Computed values

| Compound | Space group | System | Functional | Remark | Mean phonon-defect scattering rate τ⁻¹ at 2 THz from the force-constant perturbation V_K alone [ns⁻¹] | Mean phonon-defect scattering rate τ⁻¹ at 3 THz from the force-constant perturbation V_K alone [ns⁻¹] | Mean phonon-defect scattering rate τ⁻¹ at 4 THz from the force-constant perturbation V_K alone [ns⁻¹] | Mean phonon-defect scattering rate τ⁻¹ at 6 THz from the force-constant perturbation V_K alone [ns⁻¹] | Mean phonon-defect scattering rate τ⁻¹ at 8 THz from the force-constant perturbation V_K alone [ns⁻¹] | Mean phonon-defect scattering rate τ⁻¹ at 12 THz from the force-constant perturbation V_K alone [ns⁻¹] |
|---|---|---|---|---|---|---|---|---|---|---|
| 4H-SiC | P63mc | Cd on Si's site, 4H polytype, hexagonal (h) Si site, charge -2, no free-carrier scattering, 1e20 defects/cm³ | HSE06 (partly with r²SCAN force constants) + T-matrix and Boltzmann transport | the same calculation in r2SCAN missed its lab check on dopants that give free carriers; the defect's scattering is probably a little low; from a small supercell, whose images affect the defect strongly | 0.074 | 0.40 | 1.6 | 26 | 140 | 75 |